Calculated properties

1. BaSrPtZn(11-20) surface (R3m), d_slab = 8.9 Å: r²SCAN vacuum work function 2.63 eV
2. LiYbCu2P2(10-10) surface (P-3m1), d_slab = 3.4 Å: HSE06 vacuum work function 4.47 eV
3. titanium monosilicide, (010)-oriented slab, approx. thickness 8 Å, Nb instead of the outermost Ti: r²SCAN+rVV10 vacuum work function 3.84 eV
4. ScHf3Pt2, (110)-oriented slab, around 8 Å in thickness, indices relative to the ordered structure's axes, outermost Sc exchanged for Li: PBEsol vacuum work function 3.51 eV
5. Hf2Zr3Se4Te6 (Cm), sheet, 2 layers: r²SCAN+D3(BJ) vacuum work function 4.97 eV
6. Ti4W(010) surface (P2_1/m), d_slab = 4.6 Å: HSE06 vacuum work function 4.47 eV
7. AuSnSb (P213), (001) surface, 6.6 Å film: r²SCAN+SOC (remark: doubtful: the cells may differ in a second way, such as a distortion that only some of them made, so their differences needn't come from the stated change) vacuum work function 4.38 eV
8. Hf3Ti2In(010) surface (Cmmm), d_slab = 13.2 Å: r²SCAN vacuum work function 3.99 eV
9. gadolinium ditelluride(100) surface (P4/nmm), d_slab = 6.6 Å: r²SCAN vacuum work function 4.39 eV
10. AuCu4(110) surface (I4/m), d_slab = 16.5 Å: PBEsol vacuum work function 4.42 eV
11. Sc6In2N(111) surface (Fm-3m), d_slab = 5.1 Å: r²SCAN vacuum work function 4.01 eV
12. MgNi(10-10) surface (P6_3/mmc), d_slab = 4.3 Å: HSE06 vacuum work function 3.60 eV
13. TaNbGe(001) surface (Pnma), d_slab = 16.9 Å: HSE03 vacuum work function 4.24 eV
14. NiPt, (001) film, about 8 Å thick, with Fe for the outermost Ni: GAM vacuum work function 4.83 eV
15. Mg5Y (P4/mmm), (101) surface, 6.7 Å film: HSE06 vacuum work function 3.48 eV
16. Hf5Pd3(110) surface (P4/mmm), d_slab = 11.4 Å: PBEsol vacuum work function 3.90 eV
17. RhNi3Al4(110) surface (P4/mmm), d_slab = 4.1 Å: r²SCAN vacuum work function 4.81 eV
18. LaZr8(001) surface (I4/mmm), d_slab = 9.0 Å: r²SCAN vacuum work function 3.57 eV
19. ScPdGa(001) surface (Pnma), d_slab = 3.7 Å: HSE06 (remark: doubtful) vacuum work function 4.21 eV
20. ThFe2Si2(100) surface (I4/mmm), d_slab = 4.0 Å: r²SCAN (remark: doubtful) vacuum work function 4.16 eV
21. MgNiSn2 (Cmmm), (100) surface, 6.9 Å film: r²SCAN+rVV10 vacuum work function 4.33 eV
22. Pd4As(101) surface (P-42_1c), d_slab = 7.6 Å: PBEsol vacuum work function 4.65 eV
23. Zr6PdIn(100) surface (I4/mmm), d_slab = 11.0 Å: PBEsol vacuum work function 3.89 eV
24. Fe2Co4CGe2, (101)-oriented slab, parent-cubic {111} orientation, with a thickness of about 12 Å: PBEsol (remark: doubtful) vacuum work function 5.00 eV